r2SCAN+U predicts that F₆K₂MnPd (P4/mmm) has a density of 3.82 g/cm³.